Task: estimate the r2SCAN + spin-orbit coupling result for CoNiPt<sub>6</sub> (P4/mmm, tetragonal).
Answer: orbital moments (spins along c, Co) 0.048 μB, orbital moments (spins along c, Ni) 0.044 μB, orbital moments (spins along a, Co) 0.054 μB and orbital moments (spins along a, Ni) 0.014 μB

Q: What does r2SCAN + spin-orbit coupling give for MnSiS4 (C2/m)?
A: The orbital moments (spins along b, Mn) is 0.005 μB and the orbital moments (spins along [0.30 0 1], Mn) is 0.004 μB.

Q: What does r2SCAN + spin-orbit coupling give for MnNi7Bi2As2 (I4/mmm)?
A: The orbital moments (spins along c, Mn) is 0.017 μB and the orbital moments (spins along [110], Mn) is 0.015 μB.

Task: estimate the r2SCAN + spin-orbit coupling result for NbFe<sub>2</sub>Ni<sub>8</sub> (C2/m, monoclinic).
Answer: orbital moments (spins along b, Fe) 0.053 μB, orbital moments (spins along [−0.17 0 1], Nb) -0.005 μB and orbital moments (spins along [−0.17 0 1], Fe) 0.055 μB